First-principles data

| crystal | symmetry | case | method | result |
|---|---|---|---|---|
| Cr3O5 | P-1 | double counting: following, bands: r2scan, kelvin: 600, wavelength: 633 | r²SCAN+DMFT at 600 K with no U on the anions | 633 nm optical reflectivity within DMFT 24 %; absorption coefficient at a wavelength of 633 nm from dynamical mean-field theory 15.3 per μm; photon energy at which an insulator's DMFT absorption coefficient reaches 5 μm⁻¹ 1.1 eV; solar absorptance α<sub>s</sub> of the 200 nm insulating film (DMFT) 79 % |
| Na4CaBi2 | R-3m | (0001) surface | r²SCAN+rVV10 | VBM depth below vacuum 2.78 eV |
| triclinic Ti<sub>4</sub>V<sub>2</sub>O<sub>11</sub> | P-1, #2 | - | r²SCAN+U | calculated band gap E<sub>g</sub> 1.12 eV |
| Na2BiNbO6 | P21/c | start: r²SCAN, carriers: electrons | G₀W₀@r²SCAN | smallest principal electron effective mass (G₀W₀) 0.37 m₀; m<sub>e</sub>* (G0W0, heaviest direction) 0.42 m₀; assured conduction-band density of states effective mass in the G0W0 approximation 0.39 m₀; G0W0 Fermi surface complexity factor for electrons 1.7; assured Fermi surface complexity factor for electrons from G0W0 1 |